Simulation summary

| Formula | Space group | System | Theory | Remark | Result |
|---|---|---|---|---|---|
| orthorhombic MgCd5Te6 | C222 | +3% [010]/[001] shear strain | r2SCAN | - | lowest optical phonon frequency at Γ (imaginary shown as negative) 35.52 1/cm |
| rhombohedral ZnAlAsS | R3m | -2.4% (0001) biaxial strain | PBEsol+D3(BJ) | - | mean atomic volume 19.8 Å3/atom |
| orthorhombic Cs2PbBrI3 | Immm | - | r2SCAN | - | lowest optical phonon frequency at Γ (imaginary shown as negative) 13.60 1/cm; direction-averaged optical dielectric constant 3.741; directionally averaged long-wavelength refractive index 1.934 |
| Cs2TaBiO6 | Fm-3m | - | MACE-MPA-0 (machine-learned potential) | without LO-TO splitting | ω_max(Γ) 587 1/cm |